DFT results

clean tungsten (110) versus OH-terminated amorphous SiO2 (4.1 OH/nm²), initial uptake of (cyclopentadienyl)trimethoxohafnium after the inhibitor acetic acid (100 Pa; a full layer wherever it stays), P_prec = 10 Pa by transition-state theory on rev-vdW-DF2//r2SCAN+rVV10 (no better than guessing on published processes) (remark: this method missed its lab check on sticking probabilities; first steps on ideal surfaces, not a film's selectivity; one patch of a glass that a learned potential made; the slab has a lower form; this approach missed its lab check on selectivity; uptake on SiO2 may be too low; uptake on W(110) is rough) => orders of magnitude by which uptake on W(110) is faster than on SiO2 at 150 °C -30.9